- CoCl2(10-14) with an extra CoCl2 formula unit, reaction Co* + 2 Cl* + 2 CH4(g) → Co(CH3)2(g) + 2 HCl(g) at the added Co atom (originally bonded to 4 Cl), 1.49 nm^2 surface supercell: r2SCAN+rVV10 (remark: this method missed its lab check on which materials etch) overall ΔE per removed atom 5.42 eV
- α-AlF3(11-20), reaction Al* + 3 F* + 2 Hhfac(g) → Al vacancy + AlF(hfac)2(g) + 2 HF(g) at a top Al atom (originally bonded to 5 F), 1.39 nm^2 surface supercell: HSE06-D3(BJ)//r2SCAN+rVV10 (remark: r2SCAN+rVV10 missed its lab check on which materials etch) overall ΔE per removed atom 2.87 eV